DFT results

When rhombohedral CeLaO₂ (R-3m) is calculated with r2SCAN, the unit-cell parameter a is 3.574 Å and the lattice parameter c is 17.51 Å.
We ran HSE06 on P substituting for Al in alpha-Al2O3 (R-3c) (1 in 16) and found that its unit-cell parameter a is 4.763 Å, its lattice parameter c is 13.22 Å, its mean dopant–neighbour distance over the 6 closest atoms is 2.084 Å and its relative change in mean atomic volume is 2.244 %.
We ran r2SCAN on tetragonal LaScZn₂ (P4/mmm) and found that its unit-cell parameter a is 3.490 Å and its lattice parameter c is 7.260 Å.
We ran r2SCAN on hexagonal Zr₆CuTe₂ (P-62m) and found that its unit-cell parameter a is 7.657 Å, its lattice parameter c is 3.815 Å, its ρ is 7.424 g/cm^3, its avg. NN distance r_NN is 2.839 Å and its smallest interatomic separation is 2.647 Å.
We ran r2SCAN on V substituting for Fe in CaFeGaO4 (Cmcm) (1 in 6) and found that its unit-cell parameter a is 6.083 Å, its length of lattice vector b is 9.266 Å, its lattice parameter c is 6.425 Å, its mean dopant–neighbour distance over the 4 closest atoms is 1.806 Å and its relative change in mean atomic volume is 0.101 %.
When tetragonal HfFeAuSi₂ (I-4m2) is calculated with r2SCAN, the unit-cell parameter a is 3.799 Å, the lattice parameter c is 10.29 Å, the ρ is 10.90 g/cm^3, the avg. NN distance r_NN is 2.441 Å and the avg. distance from Fe to its 8 NNs is 2.536 Å.
We ran r2SCAN on lithium replacing tungsten in monoclinic tungsten diarsenide (C2/m) (1/12 substitution) and found that its unit-cell parameter a is 9.132 Å, its length of lattice vector b is 3.344 Å, its lattice parameter c is 7.698 Å, its mean dopant–neighbour distance over the 11 closest atoms is 2.816 Å and its relative change in mean atomic volume is 0.236 %.
We ran PBEsol on aluminum replacing titanium in tetragonal Ti₂Ag (I4/mmm) (1/18 substitution) and found that its unit-cell parameter a is 2.897 Å, its lattice parameter c is 11.82 Å, its mean dopant–neighbour distance over the 12 closest atoms is 2.837 Å and its relative change in mean atomic volume is -0.352 %.
We ran r2SCAN on carbon replacing nitrogen (next to 3 Nb and 3 Zr) in hexagonal ordered Hf₀.₅Zr₀.₅NbN₂ (P-6m2) (1/16 substitution) and found that its unit-cell parameter a is 3.061 Å, its lattice parameter c is 11.09 Å, its mean dopant–neighbour distance over the 6 closest atoms is 2.239 Å and its relative change in mean atomic volume is 0.370 %.
When monoclinic GeSi₂ (P2₁/m) is calculated with HSE06, the unit-cell parameter a is 5.505 Å, the length of lattice vector b is 3.901 Å, the lattice parameter c is 11.71 Å, the ρ is 3.403 g/cm^3, the avg. NN distance r_NN is 2.371 Å and the lattice angle β of the conventional cell is 90.00 °.
We ran r2SCAN on indium replacing magnesium in monoclinic Mg₂TeO₅ (C2/c) (25% In doping) and found that its unit-cell parameter a is 10.59 Å, its length of lattice vector b is 5.278 Å, its lattice parameter c is 7.343 Å, its mean dopant–neighbour distance over the 6 closest atoms is 2.192 Å and its relative change in mean atomic volume is 7.055 %.
We ran r2SCAN on Ge substituting for N in Al2NP (P-4m2) (1 in 8) and found that its unit-cell parameter a is 3.551 Å, its lattice parameter c is 4.931 Å, its mean dopant–neighbour distance over the 4 closest atoms is 2.471 Å and its relative change in mean atomic volume is 5.001 %.